perovskite SrTiO3 with 1 Ba for Sr in 4 formula units, (001) film at +1% biaxial strain, space group Pmm2, pseudocubic axes a ≤ b; PBEsol (remark: not checked against measurements; for one orientation of the dopants; the cell is polar, so this may be a frozen ferroelectric's response; its symmetry isn't settled; omits the quantum motion that keeps real SrTiO3 non-polar; includes local shifts around the defects); formal-charge ionic polarization 21.7 μC/cm²
monoclinic CuAl (C2/m), randomly distributed Cu vacancies, concentration 24% on the copper sublattice, 12.0 per 100 sites overall; PBEsol; typical dNN(Cu–Cu) 2.49 angstrom; typical interatomic distance from copper to the closest aluminum atom 2.43 angstrom; typical dNN(Al–Al) 2.77 angstrom
freestanding (100)-oriented HfO₂ thin film 6 cation layers thick, cut from the ferroelectric orthorhombic Pca2_1 phase, polar axis along c, under +1.5% biaxial strain, clean surfaces; r2SCAN+rVV10 (remark: not checked against measurements; it may have no barrier to the lower form; only metastable); average bond length in cation layer 1 from the surface (averaged over both surfaces) 2.057 angstrom; average bond length in cation layer 2 from the surface (averaged over both surfaces) 2.118 angstrom; average bond length in cation layer 3 from the surface (averaged over both surfaces) 2.133 angstrom
amorphous In-Ga oxide (In:Ga = 1:1), O atom (bonded to 1 In and 3 Ga; 2.64 Å from the defect) at interstitial H (charge -1; as H on metal; nearest metals Ga at 1.7 Å, Ga at 2.2 Å, In at 2.3 Å, In at 2.9 Å and Ga at 3.1 Å); HSE06 on r2SCAN geometries (remark: such values missed their lab check; a learned potential made the glass; usually not the lowest form at this charge; includes a lasting rearrangement of the glass); ¹⁷O quadrupole coupling constant (C_Q) 2.83 MHz
scandium interstitial in amorphous Al₂O₃, in the 0 charge state, mean over the most stable site of each cell; DD-PBE0 on r2SCAN geometries (remark: not checked against measurements; a learned potential made the glass; charge or spin leaves the guest in some cells; an electronic state is unsure; the glass settled further in some cells); solution energy referenced to the isolated Sc atom -2.53 eV
amorphous phase of InGaZnO₄ (270 K/ps quench), O atom (bonded to 1 In and 2 Ga at 1.85 to 2.12 Å), defect-free quenched configuration #2; r2SCAN (remark: such values missed their lab check; a learned potential made the glass); ¹⁷O quadrupole coupling constant (C_Q) 5.55 MHz; EFG asymmetry parameter η 0.73
Al_Rh defect 5.2 Å below the Rh(110) surface; RPBE on rescaled rev-vdW-DF2 geometries (remark: the same calculation in rev-vdW-DF2 missed its lab check on pure metals; run without spin, though it may be magnetic); substitutional formation energy E_form (Al supplied by solid aluminum, Rh removed to solid rhodium) -1.90 eV
gas-phase dissociative ionization e⁻ + GeEt2Cl2 → GeEt2Cl + Cl⁺ + 2 e⁻; B2GP-PLYP-D3(BJ)//ωB97X-D3(BJ) (remark: not checked against measurements); thermochemical threshold at 0 K 17.18 eV
bare CoSi2(111), ending in a Si-Co-Si trilayer, C atom (in CH3Al; bonded to 3 H and Al) of reacted AlMe3 (split into CH3Al (on Co and Si) and 2 × CH3 (on Si)), coverage 0.91 per nm²; PBEsol ΔSCF on r2SCAN+rVV10 geometries (remark: its lab check passed, but had no case like this; other products may be lower); C 1s binding energy (referenced to the Fermi level, calibrated to one measured line) 283.23 eV
In-Ga-O in the amorphous phase (In:Ga at. ratio 1:5), O atom (bonded to 1 In and 2 Ga at 1.88 to 2.13 Å) (the lower in coupling of 2 such), defect-free quenched configuration #2; HSE06 on r2SCAN geometries (remark: such values missed their lab check; a learned potential made the glass); ¹⁷O quadrupole coupling constant (C_Q) 5.44 MHz
rutile tin(IV) oxide, gold in an interstitial position; DD-RSH-CAM (remark: a lower state may be missing; this method missed its lab check on levels); emission FWHM at 300 K for hole capture in charge state +2 0.73 eV
single Au atom on free-standing monolayer 1H-MoTe₂ with a single Mo vacancy, adsorbed state, relaxed; r2SCAN+rVV10 (remark: this method missed its lab check); d⊥ from the sheet mid-plane 3.77 angstrom